Calculated properties

| formula | space group | functional | result |
|---|---|---|---|
| La5Fe3Al2 | I213 | DFT (r2SCAN) | 3p orbital population per Al atom (occupied states) 2.2; EF-referenced center of mass of the occupied Al 3p partial DOS -1.90 eV |
| magnesium indium tin selenide MgIn4SnSe8 | R3m | r2SCAN+rVV10 | real part of the dielectric function at 633 nm 8.3; imaginary part of the dielectric constant at a wavelength of 633 nm 2.0 |